Computed values

## w-InN with a 180° domain wall on (112̄0), the armchair inversion boundary, at -4% biaxial strain across the polar axis
r2SCAN+rVV10 results
remark: one structure has almost no gap
In mean bond length (domain interior): 2.125 Å
mean bond distance around In atoms at the domain wall: 2.115 Å
average In bond length in the activated state for wall propagation: 2.108 Å

## CH₃Cl on Mo(111)
detailed balance with unit sticking on rev-vdW-DF2 results
remark: this method missed its lab check on binding energies
log₁₀ of the desorption rate coefficient in s⁻¹ at 200 °C: 8.9
log₁₀ of the desorption rate coefficient in s⁻¹ at 300 °C: 9.8
log₁₀ of the desorption rate coefficient in s⁻¹ at 400 °C: 10.4

## B3 (zinc blende) Al₀.₆₇Sc₀.₃₃N containing 18.8 at.% substitutional Mg (cation-site basis) and 6.25% compensating V_N (N-site basis), stress-free, one quasi-random Al23Sc16Mg9N45 cell
r2SCAN+rVV10 results
average effective coordination number of N: 3.7
average first-shell bond length of N: 1.963 Å

## gas-phase reaction SeH(SiH3) → Se + SiH4
ωB97M(2)//PBE0-D3(BJ) results
remark: not checked against measurements
ΔH_rxn at 298 K: 250.1 kJ mol⁻¹

## reaction 5 Ta(CH3)3Cl2(g) + 32 SiHCl3(g) → Ta5Si3(s) + 15 SiCl3CH3(g) + 14 SiCl4(g) + 27/2 H2(g) + 5 HCl(g)
CCSD(T) with measured sublimation enthalpies and rev-vdW-DF2's formation energy of the solid results
ΔH(298 K) of reaction: -14.30 eV

## gas-phase reaction Hf(MeCp)F3 → Hf(MeCp)F2 + F
PBE0-D3(BJ) results
remark: not checked against measurements
bond dissociation enthalpy (BDE) at 298 K: 633.6 kJ mol⁻¹
ΔS(298 K, 1 bar) for the reaction: 143 J/(mol K)

## Ru(0001), with a quarter layer of O in hcp hollows (2×2), surface Ru atom (bonded to O and 9 Ru, and to Ru of the adsorbate; 1.1 Å below the adsorbate-free surface's top heavy atom; one of 3 alike) beside the adsorbed product of the step Ru(EtCp)2 → Ru(EtCp)* + EtCp*, coverage 0.99 per nm²
PBEsol ΔSCF on r2SCAN+rVV10 geometries results
remark: its lab check passed, but had no case like this; the product may have lower forms
Fermi-referenced Ru 3d5/2 XPS binding energy calibrated to a single measured peak: 280.15 eV
Ru 3d5/2 core-level shift with respect to the substrate line: 0.16 eV

## gaseous Sb(SH)3, name: tris(sulfanyl)antimony
ωB97M-V without VV10//ωB97X-D3(BJ) results
remark: not checked against measurements
orientationally averaged static electronic polarizability: 16.4 Å3

## bare C54-phase TiSi₂(001), N atom (bonded to 2 H and N) of intact adsorbed N2H4, coverage 0.64 per nm²
r2SCAN ΔSCF on r2SCAN+rVV10 geometries results
remark: not checked against measurements; the thin slab distorts; the surface is metastable, as it has a lower form
N 1s CLS (reference: N bonded to 2 H and N in N₂H₄ gas, adsorbate-free surface WF added): -2.00 eV
initial-state component of the N 1s binding-energy shift with respect to N bonded to 2 H and another N in the free N₂H₄ molecule (vacuum-referenced by adding the adsorbate-free surface's work function): 1.12 eV
N 1s binding-energy shift due to final-state screening (relative to N with bonds to 2 H and N in N₂H₄ vapour, after adding the adsorbate-free surface's work function): -3.12 eV

## amorphous SiBCN with 8% H (modelled as Si28B24N54C8H10), reaction Si-N + NH3 → Si-NH2 + H-N of one molecule with one Si-N bond, at one 1.74 Å bond picked as typical, with the attacked Si bonded to 4 N, and the leaving N to 1 B and 2 Si at angles of 116° and 121° to the bond
PBE0-D3(BJ) on r2SCAN+rVV10 geometries results
remark: not checked against measurements; the glass is a bond-switching model; other bonds change too; this glass's gap and easiest reactions may be those of defects
reactant complex energy with respect to the isolated molecule and the empty glass: 0.17 eV

## H_i near the a-HfO₂/a-Al₂O₃ interface, 1.9 Å into the amorphous Al2O3 from interface 2, bonded to 1 O at charge +1, bonded to 2 Hf at charge -1
HSE06 results
remark: one site in one model; the H stays a proton, with its electrons on the stack's own atoms; this method missed its lab check
isotropic part of the 177Hf hyperfine tensor at the atom with the largest spin, charge state 0: 6.1 MHz

## cleavage of the Si-O bond in the hydrogen silsesquioxane model cluster SiH₃-OSiH₃ by aqueous H₃PO₄, 3 further explicit waters, etchant at 1 mol/L, direct path with no adduct
r2SCAN-D4/SMD//B3LYP-D4 results
remark: this method missed its lab check
free energy of the pre-reaction complex with respect to the isolated reactants at 25 °C: 30.8 kJ mol⁻¹
ΔG_TS vs. isolated reactants (Si–O formation + Si–O scission + 3 H transfers, T = 25 °C): 52.3 kJ mol⁻¹
ΔG(separated reactants → product complex) at 25 °C: 19.9 kJ mol⁻¹

## Si₄₂C₁₀O₆₄ model of amorphous silicon oxycarbide containing 9 at.% carbon and no hydrogen, reaction Si-C + H2O → Si-OH + H-C of one molecule with one Si-C bond, lowest found in a search over such bonds
r2SCAN on r2SCAN+rVV10 geometries results
remark: barely checked against measurements; the glass is a bond-switching model; probably about 0.2 eV too low, to judge by coupled cluster on molecules
TS energy (relative to the isolated molecule and bare glass): 0.52 eV

## wurtzite GaN with Yb on 33.3% of the cation sites, stress-free, one quasi-random Ga32Yb16N48 cell, uniform polarization reversal through the layered hexagonal structure
r2SCAN+rVV10 results
remark: 4f levels left out
average volume per cation in the transition-state structure: 25.21 Å3
c/a at the transition state: 1.341
calculated E_g (at the transition state): 1.52 eV

## neutral Sb atom interacting with a neutral Pb atom in vacuum, lowest electronic state found
scalar-relativistic r2SCAN results
gap from the lowest to the next electron configuration found with the atoms 0.45 Å apart: 0.67 eV
gap from the lowest to the next electron configuration found with the atoms 0.5 Å apart: 0.10 eV
gap from the lowest to the next electron configuration found with the atoms 0.6 Å apart: 0.49 eV
gap from the lowest to the next electron configuration found with the atoms 0.7 Å apart: 0.37 eV
gap from the lowest to the next electron configuration found with the atoms 0.8 Å apart: 0.12 eV
gap from the lowest to the next electron configuration found with the atoms 0.9 Å apart: 0.28 eV

## cubic scandium(III) oxide, substitutional S impurity at the O site (S_O)
HSE06 results
remark: an unsure finite-size correction; the host's gap may be too narrow
(+6/+4) thermodynamic transition level above the valence band edge: 0.98 eV
(+6/+4) thermodynamic transition level below the conduction band edge: 4.74 eV

## 4H-SiC (space group P63mc), Bi on Si's site, 4H polytype, hexagonal (h) Si site, charge +1, no free-carrier scattering, averaged over directions
PBEsol (partly with r2SCAN force constants) + T-matrix and Boltzmann transport results
remark: the same calculation in r2SCAN missed its lab check on dopants that give free carriers; the defect's scattering is probably a little low; rough, as it's largely extrapolated to long waves; from a small supercell, whose images affect the defect strongly
lattice thermal conductivity at 300 K for a defect concentration of 1 × 10²¹ cm⁻³: 35.3 W m-1 K-1

## regular Si-Si bond with added H near the interface of SiO2 on Si(001), 0.2 Å into the amorphous SiO2 from interface 2
HSE06 results
remark: one site in one model; the passivant doesn't stay bonded at the defect; the defect moves or rebonds away from this site; this method missed its lab check
isotropic part of the 29Si hyperfine tensor at the atom with the largest spin, charge state 0: -228.3 MHz

## amorphous multicomponent oxide with In, Ga and Zn cations in a mole ratio of 3:1:2, O atom (bonded to 2 In and 2 Zn at 2.04 to 2.19 Å), defect-free, quenched sample 6
HSE06 on r2SCAN geometries results
remark: such values missed their lab check; a learned potential made the glass
C_Q (e²qQ/h) of ¹⁷O: -4.15 MHz

## amorphous In-Ga-Zn oxide (In:Ga:Zn = 2:1:1), In atom (bonded to 5 O at 2.10 to 2.21 Å), defect-free, quenched sample 4
LAK on r2SCAN geometries results
remark: such values missed their lab check, which had only other elements; a learned potential made the glass
¹¹⁵In NQCC (C_Q): -192 MHz

## the gas-phase dissociation PbOF → PbO + F
ωB97M-V//ωB97X-D3(BJ) results
remark: not checked against measurements; unsure, as CCSD(T) disagrees
bond dissociation energy (BDE) at 0 K: 2.95 eV

## α-AlF₃(011̄2) with one extra AlF₃ formula unit, reaction Al* + 3 F* + 2 C2H6(g) → AlF(C2H5)2(g) + 2 HF(g) at the added Al atom (originally bonded to 5 F), 1.92 nm² cell
ωB97M-V//r2SCAN+rVV10 results
remark: r2SCAN+rVV10 missed its lab check on which materials etch
overall ΔE per removed atom: 7.20 eV

## clean Ru(0001) versus OH/NH-terminated β-Si₃N₄(0001) (6.0 and 6.0 nm⁻², respectively), initial uptake of tricarbonyl(trimethylenemethane)ruthenium after the inhibitor aniline (100 Pa; a layer with a one-molecule gap in each cell wherever it stays), precursor at 10 Pa
transition-state theory on r2SCAN+rVV10 (no better than guessing on published processes) results
remark: this method missed its lab check on sticking probabilities; first steps on ideal surfaces, not a film's selectivity; the limits are for a further step that takes 1 s or no time; the slab has a lower form; this approach missed its lab check on selectivity; uptake on Ru(0001) may be too high; uptake on hydroxylated Si3N4 may be too low
lower limit of lg of the ratio of uptake rates, Ru(0001) over hydroxylated Si₃N₄, at 350 °C: 11.5
upper limit of lg of the ratio of uptake rates, Ru(0001) over hydroxylated Si₃N₄, at 350 °C: 13.9

## gas-phase dissociative electron attachment e⁻ + InCl(NMe2)2 → In(NMe2)2⁻ + Cl
ωB97M-V//ωB97X-D3(BJ) results
remark: not checked against measurements
0 K thermochemical threshold energy: 2.03 eV